DFT results

crystal  space group  case  theory  remark  result
rhombohedral Co2Cu5Al  No. 166  Ni_Co, doped with 12.5% nickel  DFT-PBEsol  -  average DOS within approximately ±0.4 eV of the Fermi level 0.692 states/eV per atom; spin polarisation near the Fermi level -44.64 %; net magnetic moment of the simulation cell (spin only) 11.58 μ_B; largest local spin magnetic moment μ_spin 1.625 μ_B
PtAg15  P-6m2  neutral Ag vacancy (site 4 of 5), 32-atom cell  DFT-r2SCAN  -  average DOS within approximately ±0.4 eV of the Fermi level 0.281 states/eV per atom
cubic LaTa4O12  No. 229  neutral H_i, 34-atom host supercell  optPBE-vdW  -  average DOS within approximately ±0.4 eV of the Fermi level 0.392 states/eV per atom
orthorhombic CaGa2Al  No. 62  -  DFT-PBEsol  -  average DOS within approximately ±0.4 eV of the Fermi level 0.317 states/eV per atom
Mn4GaAl3  Pmmm  neutral Mn vacancy (next to 8 Al and 4 Mn), 32-atom cell  EV93  -  average DOS within approximately ±0.4 eV of the Fermi level 0.583 states/eV per atom; spin polarisation near the Fermi level -36.07 %; net magnetic moment of the simulation cell (spin only) 38.62 μ_B; largest local spin magnetic moment μ_spin 2.858 μ_B
orthorhombic Ta2RuCo5  No. 65  Pd_Ru, site fraction 1/4  MS-B86bl  -  average DOS within approximately ±0.4 eV of the Fermi level 0.796 states/eV per atom
orthorhombic MgVGaO4  No. 74  neutral Va_Mg, 28-atom host supercell  DFT-PBEsol  -  average DOS within approximately ±0.4 eV of the Fermi level 0.377 states/eV per atom; spin polarisation near the Fermi level 77.54 %; net magnetic moment of the simulation cell (spin only) 5.699 μ_B; largest local spin magnetic moment μ_spin 1.087 μ_B
Hf2Zr2N3  Cm  C substituting for N (site 3 of 6), 1 in 18  DFT-HSE06  doubtful: this method may have relaxed the cell to another structure than the given one  average DOS within approximately ±0.4 eV of the Fermi level 0.355 states/eV per atom
orthorhombic TaMoSe3Te  No. 25  Fe_Mo (next to 4 Se and 2 Te), doped with 12.5% iron  DFT-r2SCAN  doubtful: the cells may be in different spin or electronic states, so their differences needn't come from the stated change  average DOS within approximately ±0.4 eV of the Fermi level 0.403 states/eV per atom
Ca5Ge3  I4/mcm  Si substituting for Ge (8-fold site), 1 in 12  AM05  -  average DOS within approximately ±0.4 eV of the Fermi level 0.529 states/eV per atom
triclinic Pt2GeSi2  No. 2  neutral Vac_Si (4-fold site), 30-atom host supercell  DFT-PBEsol  -  average DOS within approximately ±0.4 eV of the Fermi level 0.331 states/eV per atom
trigonal ZrCuAl  No. 157  neutral Cu_Al, 27-atom host supercell  DFT-r2SCAN  -  average DOS within approximately ±0.4 eV of the Fermi level 0.508 states/eV per atom
Zr4AlC2Sb  P-6m2  neutral Sb vacancy, 32-atom cell  MVS  -  average DOS within approximately ±0.4 eV of the Fermi level 0.428 states/eV per atom
orthorhombic Ca5Ag2Al  No. 69  Sn_Al, site fraction 1/4  vdW-DF-cx  -  average DOS within approximately ±0.4 eV of the Fermi level 0.688 states/eV per atom
trigonal Co7NiCu4  No. 156  Pd_Co (site 4 of 7), doped with 14.3% palladium  DFT-r2SCAN  -  average DOS within approximately ±0.4 eV of the Fermi level 0.632 states/eV per atom; net magnetic moment of the simulation cell (spin only) 11.29 μ_B; largest local spin magnetic moment μ_spin 1.966 μ_B
Nb2CN  Cmc21  neutral N vacancy, 32-atom cell  r²SCAN+SOC  -  average DOS within approximately ±0.4 eV of the Fermi level 0.491 states/eV per atom
6H-barium ruthenate  -  -  DFT (LDA)  -  average DOS within approximately ±0.4 eV of the Fermi level 0.667 states/eV per atom
trigonal Nb6WCN6  No. 156  -  DFT-r2SCAN  -  average DOS within approximately ±0.4 eV of the Fermi level 0.141 states/eV per atom
tetragonal Ir8In  No. 139  -  DFT-HSE06  -  average DOS within approximately ±0.4 eV of the Fermi level 0.742 states/eV per atom
tetragonal Ir2Rh  No. 123  neutral Vac_Rh, 54-atom host supercell  DFT-PBEsol  -  average DOS within approximately ±0.4 eV of the Fermi level 1.059 states/eV per atom
Ta4AlC3  P63/mmc  Pd substituting for Ta (6-fold site), 3.12% Pd  DFT-r2SCAN  -  average DOS within approximately ±0.4 eV of the Fermi level 0.304 states/eV per atom
V3Ni5  Pbam  Zr substituting for V (next to 8 Ni and 4 V), 1 in 12  DFT-HSE06  -  average DOS within approximately ±0.4 eV of the Fermi level 0.614 states/eV per atom
monoclinic ZrNi3Ge2Si2  No. 6  neutral Ni_Zr, 32-atom host supercell  DFT-PBEsol  -  average DOS within approximately ±0.4 eV of the Fermi level 0.499 states/eV per atom
monoclinic La2Rh2Au  No. 10  -  r²SCAN+SOC  -  average DOS within approximately ±0.4 eV of the Fermi level 0.581 states/eV per atom